Calculated properties

## bare Mo(110) against amorphous Si3N4 having 4.3 NH2 and 4.3 NH sites per nm², initial uptake of Mo(CO)6 after the inhibitor 1,3-dimethylimidazol-2-ylidene (100 Pa; a layer with a one-molecule gap in each cell wherever it stays), precursor at 10 Pa
transition-state theory on optB88-vdW//r²SCAN+rVV10 (no better than guessing on published processes) results
remark: r2SCAN+rVV10 missed its lab check on sticking probabilities; first steps on ideal surfaces, not a film's selectivity; one patch of a glass that a learned potential made; the slab has a lower form; this approach missed its lab check on selectivity; uptake on Mo(110) is rough
log10 of the Mo(110)/Si3N4 uptake rate ratio at 150 °C: 10.4
log10 of the Mo(110)/Si3N4 uptake rate ratio at 250 °C: 9.2
log10 of the Mo(110)/Si3N4 uptake rate ratio at 350 °C: 8.4